DFT results

fcc Co, point defect Cr<sub>Co</sub> by PBEsol -> solute local moment -1.8 Bohr magnetons, change in total magnetic moment due to the defect -6.5 Bohr magnetons